Calculated properties

formula & space group & case & theory & surface energy [J/m²] \\
\hline
Mg4 N12 O1 P6 & I-43m, #217 & (100) facet, half a plane of P termination above Mg$_{2}$N$_{4}$ & r²SCAN & 2.2 \\
C5 Ca4 Ni3 & C2/m, #12 & (100) facet, Ca termination above C & r²SCAN & 1.1 \\
2H delafossite cuprous ferrite & - & (10-10) facet, CuO$_{2}$ termination above 2 Fe & r2SCAN+U & 0.8 \\
MnP-type cobalt arsenide & - & (011) facet, As termination above Co & r²SCAN & 1.0 \\